Calculated properties

Task: estimate the r2SCAN+rVV10//rev-vdW-DF2 result for the reaction HCl* → Cl* + H* on Ni/Si-terminated NiSi(010) (axes b < a < c) (remark: the same calculation in rev-vdW-DF2 missed its lab check).
Answer: transition-state energy relative to the adsorbed reactant 0.06 eV and apparent activation energy relative to the gas-phase reactant -0.22 eV

Q: What does optB88-vdW//rev-vdW-DF2 give for the reaction TiCpCl* → Ti(Cp)* + Cl* on N/Ti-terminated TiN(100) (remark: the same calculation in rev-vdW-DF2 missed its lab check)?
A: The transition-state energy relative to the adsorbed reactant is 1.45 eV.